First-principles data

DFT (LDA) predicts that cubic BaSi2 (remark: doubtful: the k-points may have missed a band edge, or a crossing of bands) has a calculated gap between filled and empty levels of 0.079 eV.

DFT (r2SCAN) gives a neutral Cu vacancy (site 2 of 3) in PdCu5Zn6 (space group Cmmm) (36-atom cell) a density of states within about 0.4 eV of the Fermi level of 0.282 states/eV per atom.

GAM gives the Pt1 Sr1 Zn1 (1 0 0) surface (space group #129) (8.7 Å film) (remark: doubtful: it includes the strain energy of another functional's geometry) a surface energy of 0.63 J/m².

HISS gives the (110) surface of Ti3Mo2Pt (space group P4/mmm) (8.9 Å film) (remark: doubtful: it includes the strain energy of another functional's geometry) a surface energy of 2.37 J/m².

r2SCAN+SOC predicts that Au1 Nb5 Pd4 (space group #123) (remark: doubtful: it includes the strain energy of another functional's geometry) has a formation energy of -0.28 eV per atom.

DFT (r2SCAN) gives the (001) surface of SnF3 (space group Fm-3m) (13.0 Å film) an electron affinity of 4.64 eV.

HSE06+D3 gives a 2D form of Al1 Li1 P2 S6 (space group #15) (1 layer) an ionization potential of 7.18 eV.

PET-OMAD-S (machine-learned potential) predicts that a neutral Pd-on-Ru antisite defect (Pd(Ru)) in Pd1 Pt4 Ru1 (space group #123) (54-atom cell, from the pure elements) has a formation energy of 0.04 eV.